1. Be2 Cd1 Se1 Te3 Zn1 in No. 8, (010) facet, d_slab = 4.1 Å: PET-MAD-S 1.6 (machine-learned potential) surface formation energy 0.3 J/m^2
2. Cu1 Ni1 Si1 in No. 216, (110) facet, d_slab = 3.8 Å: PBEsol surface formation energy 1.6 J/m^2